- SiO₂/4H-SiC stack with (0001) and (000-1) interfaces, Si on C's site (charge 0; 0.4 Å into the 4H-SiC from the interface at the C face (000-1) of 4H-SiC; nearest its centre are Si at 0.0 Å, Si at 2.2 Å and Si at 2.2 Å) in a stack: PBEsol on HSE06 geometries (remark: atoms' shifts narrowly missed their lab check; one small model of the interface) change in C 1s binding energy on introducing the defect (initial-state model, single-atom value, 3rd highest among 3 kinds of site 3.2 Å from the defect centre) -0.18 eV, initial-state C 1s CLS due to the defect, average of 3 atoms at r = 3.2 Å from the defect center, the 2nd highest of 3 sets at that distance -0.10 eV, initial-state C 1s binding-energy shift caused by the defect (mean over 2 atoms 3.2 Å from the defect's centre, the highest in value of 3 sorts there) 0.07 eV, defect-induced C 1s core-level binding-energy shift without final-state effects, for an individual atom 3.3 Å from the defect centre 0.02 eV